Simulation summary

Crystal & Method & Remark & Result \\
\hline
the reaction MoO2(C2H4)F* → MoO2F* + C2H4* on Mo(110) & r2SCAN+rVV10//rev-vdW-DF2 & the same calculation in rev-vdW-DF2 missed its lab check & activation energy from the adsorbed reactant 0.57 eV \\
the reaction AlH2Cl* → AlHCl* + H* on Ru(0001) & r2SCAN+rVV10//rev-vdW-DF2 & the same calculation in rev-vdW-DF2 missed its lab check & activation energy from the adsorbed reactant 0.08 eV; E_a,app (from the gas-phase reactant) -4.01 eV \\